1. gas-phase conversion of ZrF4 to ZrBrF3 via protonolysis by HBr with release of HF: r2SCAN-D4//ωB97X-D3(BJ) (remark: the same calculation in ωB97M-V missed its lab check on activation energies; the saddle lies below the separated products) Δ‡H at 298 K (singlet PES, referenced to separated reactants) 2.7 kJ mol⁻¹